Simulation summary

## one absorbed water molecule (undissociated or split into a hydroxyl pair) in amorphous InGaZnO₄ at a reduced mass density of 4.75 g/cm³, at a site beside a void where it rests at charge 0 as two hydroxyls, with O bonded to Zn at 2.08 Å, Zn at 2.13 Å, Zn at 2.16 Å, and O bonded to Zn at 1.99 Å, In at 2.12 Å, Fermi level at the conduction band minimum, against water vapour
DFT-r2SCAN results
remark: a learned potential made the glass; not checked against measurements, and a related check on crystals missed; without dispersion; one site in one model
formation energy in charge state 0: -2.38 eV

## IrF on C-precovered Ir(111) (3.9 C/nm²), 1.03 nm² surface supercell
RPBE//rev-vdW-DF2 results
remark: the same calculation in rev-vdW-DF2 missed its lab check on clean surfaces; the search may have missed a lower arrangement of the layer
energy of formation from Ir(s), HF(g) and H₂(g): 0.60 eV
change in E_ads with respect to the pristine surface (positive = less strongly bound): -0.10 eV

## cyclo[CH₂CHCHCHCHCH] adsorbate on tetragonal WSi₂(112) with Si termination
r2SCAN+rVV10//rev-vdW-DF2 results
remark: the same calculation in rev-vdW-DF2 missed its lab check
formation energy ΔEf with respect to gaseous CH₄ and H₂: 5.77 eV

## cyclo[C(C(CH)(CH2))CCHC(CH2)CHCH] adsorbed on Ru(10-15)
rev-vdW-DF2 results
remark: this method missed its lab check
formation energy ΔEf with respect to gaseous CH₄ and H₂: 7.20 eV

## an O vacancy near the interface of amorphous Al2O3 on amorphous In3GaZn2O8, 5.2 Å into the amorphous Al2O3 from interface 2, at a site bonded to 3 Al, Fermi level at the VBM of amorphous In3GaZn2O8, against O2 molecules
DFT-r2SCAN results
remark: one site in one model; not checked against measurements
defect formation energy in charge state +1: 4.89 eV
defect formation energy in charge state 0: 6.98 eV

## CN adsorbed on NiAl(110) exposing both Al and Ni atoms
optB88-vdW//rev-vdW-DF2 results
remark: the same calculation in rev-vdW-DF2 missed its lab check
formation energy referenced to gas-phase CH₄, NH₃ and H₂: 2.18 eV

## CHCHCHCHCHCHO on Rh(111)
rev-vdW-DF2 results
remark: this method missed its lab check
formation energy referenced to gas-phase CH₄, H₂O and H₂: 5.13 eV

## Ru(EtCp) adsorbed on Ru/Si-terminated CsCl-type RuSi(110)
r2SCAN+rVV10//rev-vdW-DF2 results
remark: the same calculation in rev-vdW-DF2 missed its lab check
energy of formation from Ru(s), CH₄(g) and H₂(g): 6.96 eV

## O vacancy near the interface of HfO₂/SiO₂ on Si(110), 1.0 Å into the amorphous SiO2 from interface 2, the first interface of SiO2 with HfO2, at a site bonded to 2 Hf + 1 Si, Fermi level at the VBM of Si, against O2 molecules
HISS results
remark: one site in one model; not checked against measurements
defect formation energy in charge state +1: 5.82 eV
defect formation energy in charge state 0: 5.70 eV

## NH₂ on F-precovered Mo(321) (7.2 F/nm²), 1.11 nm² surface supercell
RPBE//rev-vdW-DF2 results
remark: the same calculation in rev-vdW-DF2 missed its lab check on clean surfaces
formation energy ΔEf with respect to gaseous NH₃ and H₂: -0.67 eV
change in E_ads with respect to the pristine surface (positive = less strongly bound): 0.64 eV

## Ni(CH3N(CH2)CH2CH(CH3)O)(dmap) adsorbed on Ni-terminated δ-Ni2Si(100) (axes b < a < c), dmap: 1-dimethylamino-2-propoxide
r2SCAN+rVV10//rev-vdW-DF2 results
remark: the same calculation in rev-vdW-DF2 missed its lab check
formation energy (reference states: Ni(s), CH₄(g), NH₃(g), H₂O(g), H₂(g)): 7.58 eV

## CH3N(CH2)CH2 adsorbed on Pt(111)
rev-vdW-DF2 results
remark: this method missed its lab check
formation energy referenced to gas-phase CH₄, NH₃ and H₂: 1.81 eV